Calculated properties

InGaZnO4 (amorphous, bare surface), surface In atom (bonded to 4 O, and to Cl of the adsorbate; 1.0 Å below the adsorbate-free surface's top heavy atom) beside intact adsorbed InCl3, surface coverage 0.86 nm⁻² by PBEsol ΔSCF on r2SCAN+rVV10 geometries (remark: its lab check passed, but had no case like this; one small patch, and a learned potential made the glass) -> core-level In 3d5/2 binding-energy shift (relative to the substrate's own line) 0.09 eV
hydroxylated bixbyite In2O3(111) surface with 3.4 bridging OH groups per nm², surface In atom (bonded to 5 O; 1.7 Å below the surface's top heavy atom; one of 3 alike) by PBEsol ΔSCF on r2SCAN+rVV10 geometries -> core-level In 3d5/2 binding-energy shift (relative to the substrate's own line) 0.51 eV